Simulation summary

| Compound | Space group | Functional | Remark | Result |
|---|---|---|---|---|
| tetragonal In3AgAs2S2 | P-4m2 | HSE06 hybrid DFT | - | calculated minimum vertical gap between the valence and conduction bands 0.68 eV; calculated band-gap energy (incl. SOC) 0.62 eV |
| AgCd2InSe4 | I-42m | HSE06+D3 | - | calculated minimum vertical gap between the valence and conduction bands 1.25 eV; calculated band-gap energy (incl. SOC) 1.17 eV; mass per unit volume 5.80 g/cc; energy relative to the most stable decomposition products 1 meV per atom |
| orthorhombic CuN2AsF6 | Pna21 | HSE06 hybrid DFT | - | calculated minimum vertical gap between the valence and conduction bands 4.50 eV; calculated band-gap energy (incl. SOC) 4.44 eV |
| orthorhombic Sm2O5C | Pbcn | HSE06 hybrid DFT | 4f levels left out | calculated minimum vertical gap between the valence and conduction bands 6.04 eV |